DFT results

crystal  space group  method  result
TlCuPaS4  P21/m  DFT-r2SCAN  states at Fermi level with spin-orbit coupling 0.12 per eV per atom
monoclinic intermetallic FePdPt  C2/c  DFT-r2SCAN  resistivity times mean free path along worst axis 13.9 ×10⁻¹⁶ Ω m²; spin polarisation of current 50 %
YRhInAl4  P4/mmm  DFT-r2SCAN  colour CIELAB (L*) 76; colour CIELAB (a*) -3; colour CIELAB (b*) 2; colour CIELAB (C*) 3
tetragonal As4CdSi2Zn  I-4  DFT-r2SCAN  band centre from the valence band top (filled shells, As 4s) -10.94 eV; electrons per atom (filled shells, As 4p) 4.0; band centre from the valence band top (filled shells, As 4p) -2.89 eV
tetragonal magnesium cobalt germanide MgCo2Ge2  I4/mmm  DFT-r2SCAN  quadrupole coupling size (Co) 14.8 MHz; highest NQR line (Co) 3.17 MHz; field gradient Vzz (Ge) 2.95 ×10²¹ V/m²; field gradient's asymmetry (Ge) 0.00; quadrupole coupling size (Ge) 14.0 MHz; highest NQR line (Ge) 2.33 MHz
hexagonal intermetallic TiRhPd  P6_3/mmc  DFT-r2SCAN  energy of formation -0.68 eV/atom
hexagonal intermetallic ScCu3Zn2  P6_3/mmc  DFT-r2SCAN  mean interband ε2 from 800 to 2500 nm 41
K3BiPu2S6  C2/m  DFT-HSE06  calculated least direct gap 2.88 eV
hexagonal intermetallic Nb2Fe3Ru  P6_3/mmc  DFT-r2SCAN  nearest neighbours (Fe–Fe) 2.37 Å; nearest neighbours (Fe–Ru) 2.51 Å; nearest neighbours (Nb–Fe) 2.86 Å
tetragonal intermetallic TiTa2Mo5  I4/mmm  DFT-r2SCAN  volume 16.1 Å³/atom
Sc4Ge2N  I4/mmm  DFT-r2SCAN  electrons per atom (filled shells, Sc 3d) 1.7; band centre from the Fermi level (filled shells, Sc 3d) -2.68 eV; electrons per atom (filled shells, Ge 4s) 1.5; band centre from the Fermi level (filled shells, Ge 4s) -8.81 eV; electrons per atom (filled shells, Ge 4p) 3.5; band centre from the Fermi level (filled shells, Ge 4p) -2.49 eV
monoclinic C2OTi3  C2/m  DFT-r2SCAN  mean Bader basin volume (Ti) 8.0 Å³; mean Bader basin volume (C) 12.5 Å³; mean Bader basin volume (O) 11.1 Å³
monoclinic C12H10O2S2  P2_1/c  r2SCAN+rVV10  electron mass (at 3° from a) 2.0 m_e; electron mass (along b) 4.6 m_e; electron mass (at 3° from the normal to the ab plane) 7.9 m_e
Sr2LaFe2O7  I4/mmm  DFT-HSE06  calculated band gap 0.00 eV
rhombohedral strontium beryllium tin oxide Sr2Be2SnO6  R-3m  DFT-r2SCAN  energy of formation -2.70 eV/atom
orthorhombic intermetallic Ba3Pd2In9  Immm  DFT-r2SCAN  permittivity at 633 nm (ε1) -3.1; permittivity at 633 nm (ε2) 19
monoclinic Lu2Po4Yb  P2/m  r2SCAN+rVV10  states at the Fermi level per eV per atom of its element (Yb 5d) 0.004; states at the Fermi level per eV per atom of its element (Yb 4f) 1.19; states at the Fermi level per eV per atom of its element (Lu 5d) 0.007; states at the Fermi level per eV per atom of its element (Lu 4f) 0.00; states at the Fermi level per eV per atom of its element (Po 6p) 0.005
monoclinic AsBiO3  P2_1/m  r2SCAN+rVV10  elastic constant (C11) 26.0 GPa; elastic constant (C12) 29.5 GPa; elastic constant (C13) 20.3 GPa; elastic constant (C22) 128 GPa; elastic constant (C23) 12.7 GPa; elastic constant (C33) 124 GPa
orthorhombic scandium aluminum silicide Sc2AlSi2  Immm  DFT-r2SCAN  bulk modulus 106 GPa
hexagonal Cl3H2Sc  P6_3/mmc  r2SCAN+rVV10  electrons per atom (filled shells, Sc 3d) 1.5; electrons per atom (filled shells, H 1s) 1.0; band centre from the valence band top (filled shells, H 1s) -3.02 eV; electrons per atom (filled shells, Cl 3p) 5.4; band centre from the valence band top (filled shells, Cl 3p) -1.59 eV
Cs2Rb2OCl2  I4/mmm  r2SCAN+rVV10 shifted to the HSE06 gap  calculated onset above band gap 1.05 eV; onset of direct absorption at 10 per μm 5.35 eV; direct absorption at 589 nm 0.097 per μm; efficiency of an ideal solar cell 0.5 μm thick by direct absorption 7.8 %
rhombohedral lithium scandium plutonium oxide Li2ScPuO6  R3  r2SCAN+U  electrons per atom (filled shells, O 2p) 4.7; band centre from the valence band top (filled shells, O 2p) -2.01 eV
YPt3Zn2  P6/mmm  DFT-r2SCAN  unscreened plasma energy of free electrons 5.00 eV; least unscreened plasma energy over polarisations 3.73 eV; lowest plasmon 12.58 eV; plasmonic quality −ε1/ε2 at 633 nm 0.03; sunlight absorbed by an opaque piece 36 %; daylight through a 10 nm film 22 %
orthorhombic O4PbSiSr  P2_12_12_1  DFT-r2SCAN  electron density of states mass 4.8 m_e; effective density of conduction states at 300 K 2.6e+20 per cm³; distance to the next conduction band 0.00 eV; hole mass 2.7 m_e; hole density of states mass 6.0 m_e; effective density of valence states at 300 K 3.7e+20 per cm³
orthorhombic molybdenum iridium boride Mo3IrB3  Cmcm  DFT-r2SCAN  elastic constant (C44) 201 GPa; elastic constant (C55) 211 GPa; elastic constant (C66) 209 GPa
monoclinic GeMgS3  P2_1/c  r2SCAN+rVV10  field gradient Vzz (Mg) -1.24 ×10²¹ V/m²; field gradient's asymmetry (Mg) 0.89; quadrupole coupling size (Mg) 5.95 MHz; highest NQR line (Mg) 1.60 MHz; field gradient Vzz (Ge) -3.27 ×10²¹ V/m²; field gradient's asymmetry (Ge) 0.86
La3ScAl2O9  P-3m1  DFT-r2SCAN  elastic constant (C11) 356 GPa; elastic constant (C12) 124 GPa; elastic constant (C13) 110 GPa; elastic constant (C33) 347 GPa; elastic constant (C44) 120 GPa; elastic constant (C14) 2.3 GPa
Y2MoO6  C2/c  DFT-r2SCAN  bulk over shear modulus 2.20; longitudinal sound speed 6.15 km/s; transverse sound speed 3.27 km/s; mean sound speed 3.65 km/s; Debye temperature 466 K; minimum lattice thermal conductivity 1.3 W/(m K)
monoclinic potassium plutonium oxide K2Pu3O6  C2/m  r2SCAN+U  nearest neighbours (Pu–O) 2.22 Å; nearest neighbours (K–O) 2.84 Å
tetragonal intermetallic LaAl11  I4_1/amd  DFT-r2SCAN  nearest neighbours (Al–Al) 2.69 Å; nearest neighbours (La–Al) 3.44 Å
orthorhombic lanthanum zinc tin selenide La2ZnSnSe5  Cmc2_1  r2SCAN+rVV10  mean Bader charge (La) 1.85 e; mean Bader charge (Zn) 0.78 e; mean Bader charge (Sn) 0.95 e; mean Bader charge (Se) -1.09 e
tetragonal ytterbium gallium germanide YbGa4Ge2  I4cm  DFT-r2SCAN  volume 19.7 Å³/atom